DFT results

crystal, space group, case, theory, remark, result
rhombohedral Al₅P₂AsSb₂(112̄0) surface, R3m, 6.1 Å thick film, GAM, doubtful: it includes the strain energy of another functional's geometry, γ_surf 0.54 J/m^2
orthorhombic scandium palladium oxide (Sc₃PdO), Cmcm, -, GGA-PBEsol, -, lowest zone-centre optic mode frequency (negative when imaginary) 85.74 cm-1
rhombohedral titanium nitride (Ti₃N), R3̄c, "neutral interstitial titanium, simulation box of 32 atoms", rMS-RPBEl, -, DOS near E_F (about ±0.4 eV) 0.754 states/eV per atom
rhombohedral Sn₃Ge₂SiN₈, R3m, -, r²SCAN, -, a-axis lattice constant 6.056 Å; lattice constant c 14.80 Å